Ge incorporated on the In sublattice in Ca2IrInN (P4/mmm, no. 123) (1 out of 6) was studied in DFT (r2SCAN), where its length of lattice vector a equals 5.103 Å, its lattice parameter c equals 3.794 Å, its average distance from the dopant site to its 8 nearest neighbors equals 3.099 Å and its atomic volume change ΔΩ/Ω0 equals -0.736 %.

Within DFT (r2SCAN), Cu incorporated on the Mg sublattice in AlB2-type magnesium diboride (P6/mmm, no. 191) (dopant: Cu, 6.25%) is found to have a length of lattice vector a of 3.062 Å, a lattice parameter c of 3.498 Å, an average distance from the dopant site to its 12 nearest neighbors of 2.479 Å and an atomic volume change ΔΩ/Ω0 of -0.737 %.

Mo substituting for Si in cubic CaSiO3 perovskite (Pm-3m) (1 in 8) was studied in DFT (r2SCAN), where its length of lattice vector a equals 3.628 Å, its average distance from the dopant site to its 6 nearest neighbors equals 1.951 Å and its atomic volume change ΔΩ/Ω0 equals 4.874 %.

Cd incorporated on the Lu sublattice in pyrochlore lutetium stannate (1 out of 8) was studied in DFT (r2SCAN), where its length of lattice vector a equals 10.32 Å, its average distance from the dopant site to its 8 nearest neighbors equals 2.494 Å and its atomic volume change ΔΩ/Ω0 equals 0.532 %.

Cs2PtF4Cl2 (I4/mmm, no. 139) was studied in DFT (r2SCAN), where its length of lattice vector a equals 7.047 Å and its lattice parameter c equals 8.258 Å.

Mn2AlSi (P4/mmm) was studied in DFT (r2SCAN), where its length of lattice vector a equals 2.919 Å, its lattice parameter c equals 5.466 Å, its mass per unit volume equals 5.881 g/cm3, its average nearest-neighbor distance equals 2.444 Å and its shortest interatomic distance equals 2.410 Å.

Within DFT (r2SCAN), S incorporated on the N sublattice in La4N2Se3 (C2/c, no. 15) (1 out of 8) is found to have a length of lattice vector a of 13.34 Å, a b-axis lattice constant of 10.45 Å, a lattice parameter c of 6.760 Å, an average distance from the dopant site to its 4 nearest neighbors of 2.728 Å and an atomic volume change ΔΩ/Ω0 of 2.400 %.

NbRh2Pt (P4/mmm, no. 123) was studied in DFT (r2SCAN), where its length of lattice vector a equals 3.931 Å and its lattice parameter c equals 3.835 Å.